Crystal; Symmetry; Case; Theory; Result
Ca2LaAgF8; I4/mmm; T = 300 K; r2SCAN; "κ_ph ∥ a 2.9 W/m·K; phonon thermal conductivity along b 2.9 W/m·K; lattice thermal conductivity along the c axis 2.7 W/m·K"
CoPtIrO6; P-31c; T = 300 K; r2SCAN+U; "median group velocity v_g of the heat carriers in the most thermally resistive direction 1.5 km/s; median lifetime of the phonons responsible for heat conduction along the hardest heat-flow direction 11 ps"